r2SCAN run on amorphous InGaZnO4 (cooled at 270 K/ps), Zn atom (bonded to 4 O at 1.97 to 2.06 Å), defect-free, quenched sample 4 (remark: such values missed their lab check; a learned potential made the glass) finished: ⁶⁷Zn C_Q = 17.1 MHz, electric field gradient asymmetry parameter = 0.38
r2SCAN on r2SCAN+rVV10 geometries run on p(2×1)-O/Mo(110) (0.5 ML, threefold hollow), surface Mo atom (bonded to O and 10 Mo, and to N of the adsorbate; 1.1 Å below the adsorbate-free surface's top heavy atom) beside reacted SiH3(NMe2) (split into C2H8NSi (on Mo and O) and H (on Mo)), coverage 0.89 per nm² (remark: other products may be lower) finished: Mo Bader charge (ground state) = 0.28 e, QTAIM charge of Mo in the presence of the core hole, including the hole's charge = -0.13 e